γ''-NbNi3 (I4/mmm) (-1% uniaxial strain along [001]) was studied in r2SCAN, where its mean transverse strain equals 0.348 %. Within r2SCAN, intermetallic TiNbMoZn (P4mm, no. 99) (under uniaxial strain of -1% in the [001] direction) is found to have a mean transverse strain of 0.276 %. ordered GaSe₀.₅S₀.₅ (R3m, no. 160) (under uniaxial strain of -0.5% in the [1-100] direction) was studied in r2SCAN+D3(BJ), where its mean transverse strain equals 0.120 %. ordered Ga₀.₇₅Al₀.₂₅P (R3m, no. 160) (under uniaxial strain of -0.8% in the [0001] direction) was studied in PBEsol, where its mean transverse strain equals 0.160 %. Within r2SCAN, BaMgZnGa2 (I-4m2) (+1% uniaxial strain along [110]) is found to have a mean transverse strain of -0.251 %. L10 VPt (under uniaxial strain of -2% in the [001] direction) was studied in r2SCAN, where its mean transverse strain equals 0.499 %. K2FeGeTe4 (I-42m) (+0.5% uniaxial strain along [001]) was studied in r2SCAN, where its mean transverse strain equals -0.096 %. Within r2SCAN, Hg₂Mg₄SeTe₅ (P3m1, no. 156) (under uniaxial strain of +0.8% in the [11-20] direction) is found to have a mean transverse strain of -0.276 %.